First-principles data

Compound	Symmetry	System	Functional	Remark	Strain averaged over the two transverse directions [%]
InGa2AlO6	R3	+1.5% uniaxial strain along [0001]	DFT (PBEsol)	-	-0.321
CoNiTi2O6	R3	+3.6% uniaxial strain along [0001]	DFT (r2SCAN)	not the ground state	-0.831